First-principles data

At the HISS level, HfZn (space group P4/nmm, no. 129) (remark: without LO-TO splitting) shows a highest optical phonon frequency at Γ of 180 1/cm.

According to DFT (PBEsol), Al6GaP3As4 (space group R3m, no. 160) (remark: without LO-TO splitting) has a highest optical phonon frequency at Γ of 450 1/cm.

At the HSE06 hybrid DFT level, BiGaF6 (space group R-3, no. 148) (remark: without LO-TO splitting) shows a highest optical phonon frequency at Γ of 604 1/cm.

According to HSE06 hybrid DFT, TiAl3-type Pd3In (+2% isotropic strain within the (110) plane) (remark: without LO-TO splitting) has a highest optical phonon frequency at Γ of 189 1/cm.

At the DFT (PBEsol) level, BaPbTe2 (space group R3m) (remark: without LO-TO splitting) shows a highest optical phonon frequency at Γ of 108 1/cm.

At the PET-OMAD-S (machine-learned potential) level, WTi2Ru5 (space group Fmm2) (remark: without LO-TO splitting) shows a highest optical phonon frequency at Γ of 303 1/cm.

According to rVV10+SOC, fluorite-type platinum dialuminide (remark: without LO-TO splitting) has a highest optical phonon frequency at Γ of 275 1/cm.

According to MACE-MPA-0 (machine-learned potential), Y6BiO12 (space group R-3, no. 148) ([0001] axis strained by -2.4%, remaining dimensions unchanged) (remark: without LO-TO splitting) has a highest optical phonon frequency at Γ of 627 1/cm.